DFT results

| formula | symmetry | functional | elastic constant C44 [GPa] | Voigt-Reuss-Hill Poisson ratio ν_VRH | longitudinal wave speed c_L in a polycrystal [km/s] | aggregate shear-wave velocity V_S [km/s] | θ_D from elastic constants [K] |
|---|---|---|---|---|---|---|---|
| Mg3Rh2Cu intermetallic | #123 | PET-OMAD-S (machine-learned potential) | 66.27 | 0.276 | 5.186 | 2.884 | 390.0 |